First-principles data

## a-In-Zn-O (cation ratio In:Zn = 5:1), O atom (neighbours In at 2.11 Å (which has 4 O), In at 2.15 Å (6 O), In at 2.18 Å (5 O), In at 2.38 Å (6 O)), defect-free, melt-quenched sample 1, broadened by 1 eV, energy scale aligned to the experimental peak of ZnO
LAK with a full core hole on r2SCAN geometries results
remark: not checked against measurements; a learned potential made the glass
absolute height of the 1st of 2 peaks in the oxygen K-edge absorption spectrum: 1.12 Mb
O K-edge absorption cross section at the 2nd of 2 peaks: 0.79 Mb

## amorphous In-Ga-Zn oxide (In:Ga:Zn = 2:3:1), O atom (neighbours Ga at 1.83 Å (which has 4 O), Zn at 1.93 Å (4 O), Zn at 2.02 Å (4 O), Zn at 2.19 Å (5 O)), defect-free, quenched sample 2, 1 eV broadening, energy scale calibrated to ZnO's measured peak
r2SCAN with half a core hole results
remark: not checked against measurements; a learned potential made the glass
absolute height of the 1st of 3 peaks in the oxygen K-edge absorption spectrum: 1.35 Mb
O K-edge absorption cross section at the 2nd of 3 peaks: 1.41 Mb
σ_abs at the 3rd of 3 O K-edge peaks: 0.48 Mb

## amorphous InGaZnO_x (In/Ga/Zn molar ratio 2/1/2), O atom (neighbours Zn at 2.09 Å (which has 4 O), In at 2.22 Å (5 O), In at 2.23 Å (5 O), In at 2.34 Å (7 O)), defect-free, melt-quenched sample 5, broadened by 1 eV, energy scale aligned to the experimental peak of ZnO
r2SCAN with half a core hole results
remark: not checked against measurements; a learned potential made the glass
absolute height of the 1st of 3 peaks in the oxygen K-edge absorption spectrum: 1.31 Mb
O K-edge absorption cross section at the 2nd of 3 peaks: 0.87 Mb
σ_abs at the 3rd of 3 O K-edge peaks: 0.71 Mb

## amorphous InGaZnO_x (In/Ga/Zn molar ratio 5/1/6), O atom (neighbours Zn at 1.88 Å (which has 3 O), In at 2.06 Å (4 O), In at 2.12 Å (5 O); 2.43 Å from the defect) at an O vacancy (charge +2; the missing O was bonded to 3 In and 1 Ga; nearest metals In at 2.4 Å, In at 2.5 Å, Ga at 2.6 Å, In at 2.8 Å and Zn at 3.4 Å), broadening width 1 eV, energies corrected to reproduce the experimental peak in ZnO
r2SCAN with half a core hole results
remark: not checked against measurements; a learned potential made the glass
absolute height of the 1st of 3 peaks in the oxygen K-edge absorption spectrum: 1.17 Mb
O K-edge absorption cross section at the 2nd of 3 peaks: 0.76 Mb
σ_abs at the 3rd of 3 O K-edge peaks: 0.49 Mb

## a-InGaZnO4 obtained at a quenching rate of 270 K ps⁻¹, O atom (neighbours Zn at 2.09 Å (which has 4 O), In at 2.11 Å (5 O), In at 2.19 Å (6 O), In at 2.22 Å (5 O); 2.65 Å from the defect) at an O vacancy (charge 0; the missing O was bonded to 2 In and 1 Ga; nearest metals Ga at 1.7 Å, In at 2.0 Å, In at 2.5 Å, Zn at 2.9 Å and In at 3.0 Å), broadening width 1 eV, energies corrected to reproduce the experimental peak in ZnO
LAK with a full core hole on r2SCAN geometries results
remark: not checked against measurements; a learned potential made the glass
absolute height of the 1st of 4 peaks in the oxygen K-edge absorption spectrum: 0.70 Mb
O K-edge absorption cross section at the 2nd of 4 peaks: 0.82 Mb
σ_abs at the 3rd of 4 O K-edge peaks: 0.77 Mb
O K-edge NEXAFS peak height (absolute cross section, 4th of 4 peaks): 0.74 Mb

## a-In-Ga-O (cation ratio In:Ga = 2:1), O atom (of a hydroxyl; neighbours In at 2.17 Å (which has 6 O), In at 2.20 Å (6 O), In at 2.44 Å (6 O); H at 1.020 Å; 1.02 Å from the defect) at interstitial H (charge +1; as a hydroxyl; nearest metals In at 2.5 Å, In at 2.6 Å, In at 2.8 Å, Ga at 2.8 Å and In at 3.1 Å), broadening width 1 eV, energies corrected to reproduce the experimental peak in ZnO
r2SCAN with half a core hole results
remark: not checked against measurements; a learned potential made the glass
absolute height of the 1st of 2 peaks in the oxygen K-edge absorption spectrum: 1.01 Mb
O K-edge absorption cross section at the 2nd of 2 peaks: 1.49 Mb

## a-In-Ga-O (cation ratio In:Ga = 1:2), O atom (neighbours Ga at 1.87 Å (which has 5 O), Ga at 2.06 Å (5 O), In at 2.24 Å (5 O), In at 2.51 Å (6 O)), defect-free, melt-quenched sample 5, broadened by 1 eV, energy scale aligned to the experimental peak of ZnO
r2SCAN with half a core hole results
remark: not checked against measurements; a learned potential made the glass
oxygen K-shell absorption cross-section σ at the spectrum's only peak: 1.36 Mb

## amorphous In-Zn oxide (In:Zn = 1:3), O atom (neighbours Zn at 1.95 Å (which has 4 O), Zn at 1.96 Å (4 O), In at 2.10 Å (5 O), Zn at 2.14 Å (4 O)), defect-free, quenched sample 6, 1 eV broadening, energy scale calibrated to ZnO's measured peak
r2SCAN with half a core hole results
remark: not checked against measurements; a learned potential made the glass
absolute height of the 1st of 2 peaks in the oxygen K-edge absorption spectrum: 1.03 Mb
O K-edge absorption cross section at the 2nd of 2 peaks: 0.83 Mb

## amorphous In-Ga-Zn oxide (In:Ga:Zn = 2:1:3), O atom (of a hydroxyl; neighbours Ga at 1.98 Å (which has 4 O), Zn at 2.25 Å (5 O), In at 2.29 Å (6 O); H at 0.975 Å; 0.97 Å from the defect) at interstitial H (charge +1; as a hydroxyl; nearest metals Ga at 2.4 Å, Zn at 2.6 Å, Zn at 2.7 Å, In at 2.7 Å and Ga at 3.0 Å), 1 eV broadening, energy scale calibrated to ZnO's measured peak
r2SCAN with a full core hole results
remark: not checked against measurements; a learned potential made the glass
absolute height of the 1st of 2 peaks in the oxygen K-edge absorption spectrum: 1.53 Mb
O K-edge absorption cross section at the 2nd of 2 peaks: 1.12 Mb

## amorphous InGaZnO_x (In/Ga/Zn molar ratio 1/3/2), O atom (neighbours Zn at 1.92 Å (which has 4 O), Zn at 2.03 Å (4 O), In at 2.05 Å (4 O)), defect-free, melt-quenched sample 7, broadened by 1 eV, energy scale aligned to the experimental peak of ZnO
r2SCAN with half a core hole results
remark: not checked against measurements; a learned potential made the glass
absolute height of the 1st of 3 peaks in the oxygen K-edge absorption spectrum: 0.99 Mb
O K-edge absorption cross section at the 2nd of 3 peaks: 1.21 Mb
σ_abs at the 3rd of 3 O K-edge peaks: 0.42 Mb

## amorphous InGaZnO_x (In/Ga/Zn molar ratio 10/1/1), mean spectrum of 56 random O atoms, 1 eV-broadened spectrum of the pristine material, energy-calibrated to the exp. ZnO peak
r2SCAN with a full core hole results
remark: not checked against measurements; a learned potential made the glass
absolute height of the 1st of 2 peaks in the oxygen K-edge absorption spectrum: 0.93 Mb
O K-edge absorption cross section at the 2nd of 2 peaks: 0.71 Mb

## amorphous InGaZnO_x (In/Ga/Zn molar ratio 3/2/1), O atom (neighbours Ga at 1.81 Å (which has 4 O), In at 2.11 Å (5 O), In at 2.16 Å (6 O)), defect-free, melt-quenched sample 3, broadened by 1 eV, energy scale aligned to the experimental peak of ZnO
LAK with a full core hole on r2SCAN geometries results
remark: not checked against measurements; a learned potential made the glass
absolute height of the 1st of 3 peaks in the oxygen K-edge absorption spectrum: 0.97 Mb
O K-edge absorption cross section at the 2nd of 3 peaks: 0.87 Mb
σ_abs at the 3rd of 3 O K-edge peaks: 0.80 Mb